{"compound": "cubic SnTe", "system": "+3% biaxial strain in the (001) plane, other dimensions held", "method": "GGA-PBE", "energy relative to the unstrained cell [meV/atom]": 20.16, "mean in-plane stress, positive in tension [GPa]": 2.989}
{"compound": "Pt4SnSe10", "system": "2D sheet, +2% biaxial strain in its plane", "method": "PET-OMAD-S (machine-learned potential)", "energy relative to the unstrained cell [meV/atom]": 7.181, "mean in-plane stress, positive in tension [N/m]": 1.403}
{"compound": "Sn3ZrS8", "space_group": "R-3m", "system": "-0.75% biaxial strain in the (0001) plane", "method": "PET-OMat-S+D3(BJ) (machine-learned potential)", "energy relative to the unstrained cell [meV/atom]": 0.807, "mean in-plane stress, positive in tension [GPa]": -0.769}
{"compound": "WP2", "space_group": "C2/m", "system": "+3% uniaxial strain along [010], other dimensions held", "method": "PET-MAD-S 1.6 (machine-learned potential)", "energy relative to the unstrained cell [meV/atom]": 9.691, "uniaxial stress, positive in tension [GPa]": 6.578}
{"compound": "3C-Ag", "system": "+3% uniaxial strain along [110], other dimensions held", "method": "EAM (force field)", "energy relative to the unstrained cell [meV/atom]": 7.156, "uniaxial stress, positive in tension [GPa]": 4.220}
{"compound": "GaAuTe2", "space_group": "P4/nmm", "system": "-1.5% biaxial strain in the (001) plane", "method": "MACE-MPA-0 (machine-learned potential)", "energy relative to the unstrained cell [meV/atom]": 4.633, "mean in-plane stress, positive in tension [GPa]": -2.034}
{"compound": "GeSi2O6", "space_group": "C222", "system": "+1.5% biaxial strain in the (001) plane", "method": "PBE+D3(BJ)", "energy relative to the unstrained cell [meV/atom]": 1.820, "mean in-plane stress, positive in tension [GPa]": 1.353}
{"compound": "AgAuMg2", "space_group": "Fm-3m", "system": "-1.5% biaxial strain in the (111) plane", "method": "revPBE", "remark": "doubtful", "energy relative to the unstrained cell [meV/atom]": 3.574}
{"compound": "beta-Si3N4", "space_group": "P63/m", "system": "+1.6% biaxial strain in the (0001) plane, other dimensions held", "method": "PET-OMAD-S (machine-learned potential)", "energy relative to the unstrained cell [meV/atom]": 9.481, "mean in-plane stress, positive in tension [GPa]": 8.768}
{"compound": "WHfO4", "space_group": "P21", "system": "+3.6% uniaxial strain along [100], other dimensions held", "method": "PET-OMAD-S (machine-learned potential)", "energy relative to the unstrained cell [meV/atom]": 13.60, "uniaxial stress, positive in tension [GPa]": 11.08}
{"compound": "Ta2ScYO8", "space_group": "P2", "system": "+2% uniaxial strain along [010]", "method": "GGA-PBEsol", "energy relative to the unstrained cell [meV/atom]": 1.337, "uniaxial stress, positive in tension [GPa]": 2.015}
{"compound": "WMo3", "space_group": "P2/m", "system": "+1.5% biaxial strain in the (001) plane", "method": "EAM (force field)", "energy relative to the unstrained cell [meV/atom]": 10.47, "mean in-plane stress, positive in tension [GPa]": 7.004}
{"compound": "AlSc2N3", "space_group": "C2/c", "system": "+1.5% biaxial strain in the (100) plane", "method": "GGA-PBEsol", "energy relative to the unstrained cell [meV/atom]": 6.864, "mean in-plane stress, positive in tension [GPa]": 7.441}
{"compound": "Si2CGe", "space_group": "P-4m2", "system": "+2% uniaxial strain along [110]", "method": "GFN1-xTB (tight binding)", "energy relative to the unstrained cell [meV/atom]": 2.622, "uniaxial stress, positive in tension [GPa]": 2.691}
{"compound": "VTa3N4O4", "space_group": "Cm", "system": "+1.5% uniaxial strain along [010]", "method": "r²SCAN", "energy relative to the unstrained cell [meV/atom]": 2.430, "uniaxial stress, positive in tension [GPa]": 4.211}
{"compound": "Pt3Pd3GeSi2", "space_group": "P-62m", "system": "+3.6% biaxial strain in the (0001) plane", "method": "PET-OMat-S (machine-learned potential)", "energy relative to the unstrained cell [meV/atom]": 17.30, "mean in-plane stress, positive in tension [GPa]": 4.008}